Calculated properties

When Y5Gd11O24 (space group No. 5) is calculated with r2SCAN, the nearest-neighbour bond length d(Y–O) is 2.26 angstrom and the nearest-neighbour bond length d(Gd–O) is 2.29 angstrom. When RuTi3O8 (space group No. 71) is calculated with r2SCAN, the nearest-neighbour bond length d(Ti–O) is 1.93 angstrom and the nearest-neighbour bond length d(Ru–O) is 1.95 angstrom. When layered perovskite NiRb2F4 is calculated with r2SCAN+U, the nearest-neighbour bond length d(Ni–F) is 2.00 angstrom and the nearest-neighbour bond length d(Rb–F) is 2.84 angstrom. When Ru2PuSi2 (space group No. 139) is calculated with r2SCAN, the nearest-neighbour bond length d(Ru–Si) is 2.37 angstrom and the nearest-neighbour bond length d(Pu–Ru) is 3.19 angstrom. We ran r2SCAN on Li2Si3O7 (space group Pbcm) and found that its nearest-neighbour bond length d(Si–O) is 1.58 angstrom and its nearest-neighbour bond length d(Li–O) is 1.91 angstrom. We ran r2SCAN+rVV10 on W3Se4S2 (space group P-6m2) and found that its nearest-neighbour bond length d(W–S) is 2.43 angstrom and its nearest-neighbour bond length d(W–Se) is 2.52 angstrom. When LiNa3P2O7 (space group No. 20) is calculated with r2SCAN, the nearest-neighbour bond length d(P–O) is 1.52 angstrom, the nearest-neighbour bond length d(Li–O) is 1.94 angstrom and the nearest-neighbour bond length d(Na–O) is 2.34 angstrom. When Bi2Te2O7 (space group C2/m) is calculated with r2SCAN, the nearest-neighbour bond length d(Te–O) is 1.90 angstrom and the nearest-neighbour bond length d(Bi–O) is 2.20 angstrom. We ran r2SCAN+U on MoBa2F8 (space group No. 12) and found that its nearest-neighbour bond length d(Mo–F) is 1.92 angstrom and its nearest-neighbour bond length d(Ba–F) is 2.56 angstrom. We ran r2SCAN+rVV10 on La4SbTe2Se (space group P2/m) and found that its nearest-neighbour bond length d(La–Se) is 3.09 angstrom, its nearest-neighbour bond length d(La–Sb) is 3.16 angstrom and its nearest-neighbour bond length d(La–Te) is 3.23 angstrom. We ran r2SCAN+U on CrLi2Cl4 (space group No. 15) and found that its nearest-neighbour bond length d(Li–Cl) is 2.38 angstrom and its nearest-neighbour bond length d(Cr–Cl) is 2.41 angstrom. We ran r2SCAN on BiGdO4 (space group No. 14) and found that its nearest-neighbour bond length d(Bi–O) is 2.06 angstrom and its nearest-neighbour bond length d(Gd–O) is 2.27 angstrom.